DFT results

Calculations on a (110)-oriented surface of Cu2Ag (I4/mmm) (9.6 Å film) with EAM (force field) yield an E_surf of 1.15 J/m2.

Calculations on In replacing Ca in CaSrGe (P4/nmm) (1 in 8) with r2SCAN yield a unit-cell edge length a of 4.879 Å, a c of 7.797 Å, a ⟨dNN⟩ (dopant site, 4-fold coordination) of 3.005 Å and a relative change in mean atomic volume of -2.074 %.

With HSE06, we obtain for neutral Cd on the Zn site (next to 4 S) in Zn2Cd4S5Te (P3m1) (36-atom cell) a theoretical maximum bandgap in the neighbourhood of the Fermi energy of 1.190 eV and a theoretical HOMO-LUMO gap of 1.190 eV.

With r²SCAN+D3(BJ), we obtain for AlGa2InSe4 (P3m1) a unit-cell edge length a of 3.811 Å and a c of 32.86 Å.